W<sub>3</sub>Ru (No. 223) | TPSS (remark: doubtful: it includes the strain energy of another functional's geometry) | formation enthalpy 0.09 eV atom⁻¹
Cs<sub>6</sub>OPo<sub>2</sub> (No. 164) | rev-vdW-DF2 (remark: doubtful: it includes the strain energy of another functional's geometry) | formation enthalpy -1.07 eV atom⁻¹
GaAl<sub>3</sub>P<sub>2</sub>As<sub>2</sub> (No. 25) | LAK (remark: doubtful: it includes the strain energy of another functional's geometry) | formation enthalpy -0.62 eV atom⁻¹
La<sub>3</sub>Hf<sub>2</sub>ScGa<sub>6</sub> (No. 65) | BLYP (remark: doubtful: it includes the strain energy of another functional's geometry) | formation enthalpy -0.38 eV atom⁻¹
Ti<sub>3</sub>Ru<sub>2</sub>CoAl<sub>3</sub> (No. 189) | MACE-MPA-0 (machine-learned potential) | formation enthalpy -0.59 eV atom⁻¹
Cd<sub>3</sub>Sn<sub>3</sub>Se<sub>5</sub>Te (No. 156) | optB88-vdW (remark: doubtful: it includes the strain energy of another functional's geometry) | formation enthalpy -0.36 eV atom⁻¹
ScZr<sub>2</sub>PdCu<sub>2</sub>Al<sub>3</sub> (No. 38) | PET-OMAD-S (machine-learned potential) | formation enthalpy -0.57 eV atom⁻¹
LiGeNO (No. 160) | DFT (LDA) | formation enthalpy -1.37 eV atom⁻¹